When a missing In atom adjacent to Mg incorporated on the Zn sublattice in GaInO$_{4}$Zn in P2/m, No. 10 (with an ordered cation distribution, In sublattice site surrounded by 6 O at 2.19 Å on average, net spin moment 2 μB when the charge is -1 and 1 μB when it is -2) is calculated with r²SCAN (remark: the same atoms are lower as another defect; from an extrapolated curve; such barriers missed their lab check, and real ones can be far lower), the classical capture barrier from the configuration-coordinate curves (electron capture at charge -1) is 0.37 eV, the Marcus capture barrier (electron capture at charge -1) is 0.50 eV, the classical capture barrier from the configuration-coordinate curves (hole capture at charge -2) is 0.01 eV and the Marcus capture barrier (hole capture at charge -2) is 0.00 eV. We ran HSE06 on Tc incorporated on the Mg sublattice in rock-salt MgO (net magnetization 2 μB (q = +3), 3 μB (q = +2)) (remark: the carrier changes its orbital on the way; such barriers missed their lab check, and real ones can be far lower) and found that its classical capture barrier from the configuration-coordinate curves (hole capture at charge +2) is 0.20 eV and its Marcus capture barrier (hole capture at charge +2) is 0.20 eV.